PET-OMAD-S (machine-learned potential) run on In₄Au (space group No. 12), +2% biaxial strain in the (100) plane finished: E(ε) − E(0) = 2.294 meV/atom, average in-plane stress (tensile positive) = 0.748 GPa